Computed values

Compound & Space group & Case & Theory & Remark & Result & measured \\
\hline
interface of GeSn (9.375% Sn) with HgZnSe (18.75% Hg) on GaAs(110) & - & - & HSE06+SOC & this method failed a lab check: barrier for electrons & electron barrier from the first layer into the second -0.0449 eV & - \\
zinc telluride (100) [F-43m]/manganese(II) oxide (100) [Fm-3m] interface & - & - & r²SCAN+rVV10 & - & work of separation 0.789 J/m²; shortest distance across 2.01 Å; interface dipole 1.09 eV & - \\
ZnPdF6(0001) [R-3]/indium fluoride (0001) [R-3c] interface & - & - & r²SCAN+rVV10 & - & work of separation 1.20 J/m²; shortest distance across 1.94 Å; interface dipole 0.849 eV & - \\
orthorhombic strontium nickel phosphide (SrNi5P2) & Immm, orthorhombic & compare: mixture & RPBE against the same mixture relaxed again & - & energy in RPBE above the mixture of its competing phases 9 meV per atom & - \\
I4/mmm SnF4(001) on I-42m Cu2CdSnTe4(001) & - & - & r²SCAN+rVV10 with HSE06 band edges & - & valence offset (film less substrate) -5.88 eV; conduction offset (film less substrate) -0.849 eV & - \\
monoclinic Se2 Te1 Zn3 & Cc, monoclinic & - & r²SCAN & - & net magnetic moment 0.0 μB per atom & - \\
interface of InAsP (81.25% P) with InGaP (93.75% In) on In0.9375Ga0.0625P(110) & - & - & HSE06+SOC & - & electron barrier from the first layer into the second 0.0486 eV; hole barrier from the first layer into the second 0.170 eV; calculated first layer's gap 1.19 eV; calculated second layer's gap 1.41 eV & - \\
barium disilicate (100) [Pnma] on a titanium dioxide (100) [P42/mnm] substrate & - & - & r²SCAN+rVV10 with HSE06 band edges & - & valence offset (film less substrate) 1.84 eV; conduction offset (film less substrate) 5.15 eV & - \\
sodium fluoride (100) [Fm-3m] on a tungsten diselenide (0001) [P63/mmc] substrate & - & - & r²SCAN+rVV10 with HSE06 band edges & - & valence offset (film less substrate) -3.46 eV; conduction offset (film less substrate) 3.96 eV & - \\
trigonal Bi1 Ge1 Te3 & P-31m, trigonal & - & optB86b-vdW & - & calculated band gap 0.0 eV & - \\
P63/mmc C(0001) on Pna21 ZnSiN2(100) & - & - & r²SCAN+rVV10 & this method failed a lab check: work of separation & work of separation 0.414 J/m² & - \\
Sb2Te(0001) [P-3m1]/copper dialuminide (101) [I4/mcm] interface, lattice match 3 & - & - & r²SCAN+rVV10 & - & work of separation 0.908 J/m²; shortest distance across 2.52 Å; contact potential -0.217 eV & - \\
2D heterostructure scandium oxybromide/WSTe & - & - & r²SCAN+rVV10 with HSE06 band edges & this method failed a lab check: barrier for holes & hole barrier from the lower sheet into the upper 3.52 eV & - \\
titanium carbide (100) [Fm-3m]/CdZnTe2(112) [P-4m2] [zincblende (110)] interface & - & - & r²SCAN+rVV10 & this method failed a lab check: work of separation & work of separation 0.544 J/m² & - \\
I-43m Li3NbO4(110) on R-3m NaErS2(10-14) & - & - & r²SCAN+rVV10 with HSE06 band edges & 4f levels left out & valence offset (film less substrate) -2.28 eV; conduction offset (film less substrate) 0.0687 eV & - \\
interface of gallium phosphide with aluminum phosphide on GaAs0.8125P0.1875(001) & - & - & HSE06+SOC & - & electron barrier from the first layer into the second -0.372 eV; hole barrier from the first layer into the second 0.617 eV; calculated first layer's gap 1.72 eV; calculated second layer's gap 1.96 eV & the interface of AlP with GaP (zincblende): valence band offset 0.55 eV (GaP's edge is the higher) \\
SrGa2Te4(110) [Cccm] on a gallium germanium telluride (0001) [R-3m] substrate, lattice match 2 & - & - & r²SCAN+rVV10 with HSE06 band edges & - & valence offset (film less substrate) -1.18 eV; conduction offset (film less substrate) -1.14 eV & - \\
interface of gallium nitride with AlGaN (50% Al) on GaN(10−10) & - & - & HSE06+SOC & - & electron barrier from the first layer into the second 0.488 eV; calculated first layer's gap 3.22 eV; calculated second layer's gap 3.98 eV & - \\
copper(111) [Fm-3m]/zinc sulfide (0001)A [P63mc] [4H polytype] interface & - & - & r²SCAN+rVV10 with HSE06 band edges & this method failed a lab check: a barrier's change between two metals on one substrate & electron barrier 1.80 eV; hole barrier 1.64 eV & Cu on ZnS: Schottky barrier for electrons 1.75 eV (298 K, vacuum-cleaved surface, photoresponse) \\
YOBr on WSe2 & - & - & r²SCAN+rVV10 with HSE06 band edges & this method failed a lab check: barrier for holes & hole barrier from the lower sheet into the upper 2.82 eV & - \\
amorphous SiO2/HfO2 stack with an oxide layer whose cations are 50% niobium and 50% promethium & - & - & r²SCAN & a learned potential made the glass & threshold shift -0.314 V; added thickness 2.99 Å; energy per cation from its crystalline oxide -0.284 eV & - \\
Ti2AlN(0001) [P63/mmc]/germanium(111) [Fd-3m] interface & - & - & r²SCAN+rVV10 & - & shortest distance across 2.55 Å; interface dipole -0.000340 eV & - \\
I4/mmm NbPd3(001) on P42/nmc Zn3P2(001) & - & - & r²SCAN+rVV10 & - & shortest distance across 2.38 Å; interface dipole 0.254 eV & - \\
RbDyS2(10-11) [R-3m] on a CaCd2As2(0001) [P-3m1] substrate, lattice match 2 & - & - & r²SCAN+rVV10 with HSE06 band edges & 4f levels left out & valence offset (film less substrate) -2.44 eV; conduction offset (film less substrate) -0.210 eV & - \\